First-principles data

[HISS] GaAs (gallium arsenide), native As interstitial, total magnetic moment 0 μB for q = +1 and 1 μB for q = 0, metastable configuration at q = +1 (remark: such values missed their lab check): energy released on relaxing charge state +1 from the equilibrium geometry of charge state 0 to its own = 0.25 eV, Huang-Rhys parameter for charge state +1, from the relaxed geometry of charge state 0 = 27, energy of the effective phonon mode at charge +1, 1D configuration coordinate for the +1/0 transition = 9 meV, energy released on relaxing charge state 0 from the equilibrium geometry of charge state +1 to its own = 0.22 eV, Huang-Rhys parameter for charge state 0, from the relaxed geometry of charge state +1 = 21, energy of the effective phonon mode at charge 0, 1D configuration coordinate for the +1/0 transition = 10 meV
[TASK] interstitial H near the interface of HfSiO4 on Si(001), 0.2 Å into the amorphous HfSiO4 from interface 2, the lower (001) face of Si against HfSiO4, bonded to 1 O at charge +1, bonded to 1 Si at charge -1 (remark: one site in one model; its depth differs with its charge; the same calculation in HSE06 missed its lab check): E(+1/0) − E_V, with E_V of Si = 0.17 eV
[LAK with a full core hole on r2SCAN geometries] amorphous In-Ga oxide (In:Ga = 3:1), O atom (neighbours In at 2.09 Å (which has 5 O), In at 2.14 Å (6 O), In at 2.20 Å (6 O), In at 2.31 Å (6 O)), defect-free, quenched sample 8, 1 eV broadening, energy scale calibrated to ZnO's measured peak (remark: such values missed their lab check; a learned potential made the glass): X-ray absorption onset E_onset at the O K edge (0.25 Mb criterion) = 531.72 eV, E_centroid (O K-edge XAS, 528–548 eV) = 538.18 eV, E_peak (O K-edge XAS, peak 1 of 2) = 533.5 eV, hν at the 2nd of 2 O K-edge absorption maxima = 539.1 eV
[DD-PBE0 on HSE06 geometries] wurtzite GaN (P63mc), Mn on Ga's site next to interstitial F, charge +2, spin 1/2, about Cs symmetry, nucleus: Ga with 4 N at 1.93 to 2.00 Å, 3.21 Å from the atom with the most spin, mean of 2 alike (remark: may be spin-contaminated; the isotropic part lacks core polarization): ⁶⁹Ga isotropic hyperfine coupling = 28.1 MHz, axial hyperfine coupling constant b of ⁶⁹Ga (with A∥ = a + 2b) = 1.45 MHz